Computed values

formula; space group; functional; remark; formation energy per atom [eV per atom]
hafnium germanate; P-4m2, #115; DFT (r2SCAN); doubtful: it includes the strain energy of another functional's geometry; -2.6